Computed values

r²SCAN+rVV10 run on Cs3Pb2SnCl9 [P-3m1], 119Sn Mössbauer spectrum finished: δ(Sn) relative to CaSnO3 or SnO2 = 4.25 mm/s, quadrupole splitting (QS) at the Sn site = -0.01 mm/s, EFG V_zz (Sn) = 0.074 ×10²¹ V/m², electric field gradient asymmetry η at the tin nucleus = 0.00
r2SCAN meta-GGA run on AgSnGe2Se4 [Fmm2, #42] finished: EFG V_zz (Ag) = 2.53 ×10²¹ V/m², electric field gradient asymmetry η at the silver nucleus = 0.32, EFG V_zz (Sn) = 0.89 ×10²¹ V/m², electric field gradient asymmetry η at the tin nucleus = 0.34, EFG V_zz (Ge) = 2.42 ×10²¹ V/m², electric field gradient asymmetry η at the germanium nucleus = 0.82
r²SCAN+rVV10 run on bismuth nickel selenide BiNiSe [P3m1, #156] finished: mean imaginary part of the interband dielectric function from 800 to 2500 nm = 29
r2SCAN meta-GGA run on V5FeRu4 [P4/mmm] finished: absorption cross section per unit volume of a small sphere in water from 400 to 700 nm = 7.4 μm²/μm³, absorption cross section per unit volume of a small sphere in water from 700 to 1350 nm = 4.3 μm²/μm³
r2SCAN meta-GGA run on K2BaS12O12 [P2/c] finished: mean Bader effective charge Q_B of K = 0.91 e, mean Bader effective charge Q_B of Ba = 1.75 e, mean Bader effective charge Q_B of S = 1.10 e, mean Bader effective charge Q_B of O = -1.39 e
r2SCAN meta-GGA run on La2PtO4 [I4/mmm] finished: VLT (10 nm film) = 85 %, width of the hyperbolic frequency range = 0.52 eV, mean imaginary part of the interband dielectric function from 800 to 2500 nm = 0.03
r2SCAN meta-GGA run on intermetallic Ti3Zn2Ga [Cmmm, #65] finished: Ti 3d orbital occupancy per atom = 3.1, titanium 3d band centre (filled states only, Fermi level at zero) = -1.65 eV, Zn 3d orbital occupancy per atom = 9.9, zinc 3d band centre (filled states only, Fermi level at zero) = -7.35 eV, Ga 4s orbital occupancy per atom = 1.3, gallium 4s band centre (filled states only, Fermi level at zero) = -6.99 eV
r2SCAN meta-GGA run on intermetallic Mn3Pt4Au [Pmmm, #47] finished: manganese 3d density of states at the Fermi energy per eV per manganese atom = 0.089, platinum 5d density of states at the Fermi energy per eV per platinum atom = 0.23, gold 5d density of states at the Fermi energy per eV per gold atom = 0.11
r²SCAN shifted to the HSE06 gap+SOC run on rubidium strontium uranium oxide Rb2Sr2UO6 [C2/m, #12] finished: index of refraction at 589 nm for light polarized perpendicular to the ab-plane = 1.73, refractive index along the a axis at 589 nm = 1.79, real part of the refractive index for E ∥ b at 589 nm = 1.81
r2SCAN meta-GGA run on intermetallic RhCuZn6 [Pmm2, #25] finished: rhodium 4d density of states at the Fermi energy per eV per rhodium atom = 0.49, copper 3d density of states at the Fermi energy per eV per copper atom = 0.069, zinc 3d density of states at the Fermi energy per eV per zinc atom = 0.007
r²SCAN+rVV10 run on Na6I5Br [C2/m, #12] finished: mean Bader effective charge Q_B of Na = 0.87 e, mean Bader effective charge Q_B of I = -0.86 e, mean Bader effective charge Q_B of Br = -0.90 e
r²SCAN+rVV10 run on Rb3Pr3P4S16 [P-1] finished: mean Bader effective charge Q_B of Rb = 0.86 e, mean Bader effective charge Q_B of Pr = 1.98 e, mean Bader effective charge Q_B of P = 1.62 e, mean Bader effective charge Q_B of S = -0.94 e
r2SCAN meta-GGA run on Ti2CuIn [I4/mmm] finished: In 5p orbital occupancy per atom = 2.9, indium 5p band centre (filled states only, Fermi level at zero) = -2.89 eV
r²SCAN+rVV10 run on C5H4Cl2Cu3N3 [P21/m, #11] finished: first-neighbor distance r(C–H) = 1.08 Å, first-neighbor distance r(C–N) = 1.18 Å, first-neighbor distance r(Cu–N) = 1.82 Å, first-neighbor distance r(Cu–C) = 1.91 Å, first-neighbor distance r(Cu–Cl) = 2.27 Å
r2SCAN meta-GGA run on intermetallic Zn2GaAl5 [Cmcm, #63] finished: bulk modulus K = 78 GPa
r2SCAN meta-GGA run on intermetallic NiPdZn4 [C2/m, #12] finished: nickel 3d density of states at the Fermi energy per eV per nickel atom = 0.48, palladium 4d density of states at the Fermi energy per eV per palladium atom = 0.16, zinc 3d density of states at the Fermi energy per eV per zinc atom = 0.007